Computed values

When Sc2Zr3C5 in R-3m is calculated with r2SCAN, the magnetic moment is 0.00 μB per atom. Measurements on BN (F-43m) find a band gap of 6.36 eV (cubic). We ran HSE06 on zinc-blende BN and found that its calculated band gap is 5.80 eV. When the point defect Li_Mg in silver magnesium aluminum telluride AgMg2AlTe4 in I-42m is calculated with the study of a defect (r2SCAN+rVV10, against HSE06's band edges, with one trapped carrier's self-interaction removed), the dopant's formation energy in mid-gap is -0.01 eV. We ran r2SCAN+rVV10 on CsTa24Si6Te24 in P4/m and found that its volume is 28.6 Å³ per atom.